Simulation summary

InGa2AlSb4 [I-4] by DFT (PBEsol) (remark: without LO-TO splitting) => highest optical phonon frequency at Γ 298 1/cm
Na2MgPbSe4 [I-4], at p = 1 GPa by DD-r²SCANH => calculated min. direct gap 2.526 eV
Sc2Cd [Cmcm], in the Sc2Zn lattice by HSE06 hybrid DFT => D(E) averaged from about 0.2 eV below to about 0.2 eV above E_F 0.737 states/eV per atom
K2C4N4IBr [C2/m] by DFT (PBEsol) => ρ 2.176 g/cm³, average nearest-neighbor distance 1.612 Å, unit-cell edge length a 19.47 Å, b-axis length 4.461 Å, unit-cell parameter c 7.307 Å, ∠(a, c) of the conventional cell 110.7 °
SrYAu2Ga2 [P-3m1] by v2-sregTM => D(E) averaged from about 0.2 eV below to about 0.2 eV above E_F 0.496 states/eV per atom
Al5P3NSb [R3m] by PET-OMat-S (machine-learned potential) (remark: without LO-TO splitting) => highest optical phonon frequency at Γ 643 1/cm
ZrRuPdGa [F-43m] by DFT (PBEsol) (remark: doubtful: the cell is unstable against strain in DFT) => single-crystal elastic constant C11 164.1 GPa, single-crystal elastic constant C12 200.9 GPa, single-crystal elastic constant C44 68.49 GPa
CrZrCN [R3m] by r²SCAN+SOC (remark: not the ground state) => D(E) averaged from about 0.2 eV below to about 0.2 eV above E_F 0.262 states/eV per atom, maximum atom-resolved spin moment 2.769 μB, maximum on-site orbital magnetic moment (absolute value) 0.017 μB